formula & space group & case & method & remark & largest spin moment on one atom [μB] \\
\hline
GdP5(001) & No. 11 & 15.5-Å-thick slab & r2SCAN & - & 7.075 \\
In2Al4P5Sb & No. 156 & neutral interstitial Cu, calculated in a cell of 36 atoms & SCAN+rVV10 & - & 0.100 \\
WVS3Se & No. 156 & neutral vanadium monovacancy (next to 3 S and 3 Se), calculated in a cell of 36 atoms & r2SCAN & - & 0.939 \\
V2Pt3S3Se7 & No. 8 & freestanding sheet, 1-layer & r2SCAN+D3(BJ) & - & 1.256 \\
MgZrGe2O7 & No. 5 & neutral interstitial H, calculated in a cell of 33 atoms & HSE06 & doubtful: two programs disagree under PBEsol & 0.663 \\
CaIrO3 & Cmcm & (110) surface, 6.0 Å film & BLYP & doubtful & 0.000 \\
MnCo3 & R-3m & (0001) surface, 3.9 Å film & PBEsol & doubtful: the cells may be in different spin or electronic states, so their differences needn't come from the stated change & 3.472 \\
S4O15I2 & No. 1 & Se atom occupying an I lattice site (site 1 of 2), doped with 16.7% selenium & PBE0-1/3 & doubtful: differences from other cells or methods may come from unequal k-meshes, smearings or other settings & 0.282 \\
InGaAl5P7 & No. 160 & neutral Al monovacancy (site 4 of 5), calculated in a cell of 42 atoms & PBEsol & - & 0.273 \\
SrCuO6I & No. 149 & - & r2SCAN+D3(BJ)-ATM & - & 1.020 \\
Ta2MoVS8 & No. 25 & - & HSE12s & - & 1.640 \\
Ba2SrCl6 & P-62m & Se substituting for Cl (12-fold site), 1 in 36 & DD-RSH-CAM & doubtful: differences from other cells or methods may come from unequal k-meshes, smearings or other settings & 0.536 \\
GdNbO4 (gadolinium niobate) & No. 88 & (101)-oriented surface, 9.4-Å-thick slab & r2SCAN & - & 6.933 \\
Sc12Al4PO23 & No. 1 & - & mTASK & - & 0.359 \\
Mn2CuAs2O8(001) & No. 2 & 18.5-Å-thick slab & PBEsol & - & 3.932 \\
MgGdAg & P-62m & (10-10) surface, 13.2 Å film & PBEsol & not the ground state; doubtful: the result may have an error that comes from the set-up or the analysis & 7.112 \\
MnHfF6 & R-3 & (10-10) surface, 6.7 Å film & PBEsol & - & 4.380 \\
MnIrCl6 & No. 5 & freestanding sheet, 2-layer & LDA & - & 3.673 \\
Sc6ReO12 & R-3 & - & rMS-RPBEl & - & 0.759 \\
NpOSe(100) & No. 129 & 9.5-Å-thick slab & PBEsol+U & doubtful: the result may have an error that comes from the set-up or the analysis & 2.793 \\
Ag2Cr2TiSe6(10-10) & No. 162 & 10.8-Å-thick slab & HSE06 & - & 3.093 \\
hexagonal HoH3O3(0001) & - & 3.5-Å-thick slab & HSE06 & - & 3.933 \\
CsTaP2O8 & No. 12 & neutral Cs monovacancy, calculated in a cell of 48 atoms & r2SCAN+D3(BJ)-ATM & - & 0.074 \\
NaAgCl6 & P-1 & neutral Na interstitial, 32-atom cell & rVV10 & - & 0.177 \\